Calculated properties

| crystal | case | method | remark | net s spin on the atom (in its PAW sphere) [electrons] | net p spin on the atom (in its PAW sphere) [electrons] | net d spin on the atom (in its PAW sphere) [electrons] |
|---|---|---|---|---|---|---|
| low-density amorphous structure of InGaZnO4 at 5.53 grams per cubic centimetre | In atom (neighbours O at 2.01, 2.11, 2.16, 2.17 and 2.22 Å; nearest metal Ga at 2.93 Å; 5.87 Å from the defect) at an O vacancy holding one H (charge 0; as H on metal; the missing O was bonded to 1 In, 1 Ga and 1 Zn; nearest metals Ga at 1.7 Å, Zn at 2.2 Å, In at 2.3 Å, Ga at 2.8 Å and Ga at 3.3 Å) | HSE06 on r2SCAN geometries | a learned potential made the glass; it may ionize in a larger cell; this form is never the stable one in HSE06 | 0.006 | 0.002 | 0.001 |